First-principles data

Crystal	Symmetry	Functional	Reciprocal of the direction-averaged inverse hole effective mass [mₑ]
YGaOSe2	P4/nmm	DFT-LDA	0.412